When YRu2AsP [I4mm, No. 107] is calculated with PET-OMat-S (machine-learned potential), the heat of formation is -0.86 eV per atom.
When ordered Sn0.5Si3.5C [Cm, No. 8] (-1.6% isotropic strain within the (001) plane) is calculated with GFN1-xTB (tight binding), the DOS within ~0.2 eV of EF is 0.061 states/eV per atom.